First-principles data

Co2Fr3Cl8 (space group R-3m, #166); r2SCAN+U+rVV10; Co-site Vzz: 7.86 ×10²¹ V/m²; EFG asymmetry parameter η at the Co site: 0.10; abs(CQ) for Co: 79.9 MHz; frequency of the uppermost Co NQR line: 17.1 MHz
ZrCe2S5 (space group Pnma, #62); DFT-r2SCAN; Zr-site Vzz: 5.22 ×10²¹ V/m²; EFG asymmetry parameter η at the Zr site: 0.98; abs(CQ) for Zr: 22.2 MHz; frequency of the uppermost Zr NQR line: 5.89 MHz
Mg4La2Ca3 (space group P-3m1, #164); DFT-r2SCAN; La-site Vzz: -0.16 ×10²¹ V/m²; EFG asymmetry parameter η at the La site: 0.00; abs(CQ) for La: 0.792 MHz; frequency of the uppermost La NQR line: 0.170 MHz
AuK4O4 (space group I4/m, #87); DFT-r2SCAN; K-site Vzz: 3.23 ×10²¹ V/m²; EFG asymmetry parameter η at the K site: 0.45; abs(CQ) for K: 4.71 MHz; frequency of the uppermost K NQR line: 2.43 MHz; O-site Vzz: 12.7 ×10²¹ V/m²; EFG asymmetry parameter η at the O site: 0.31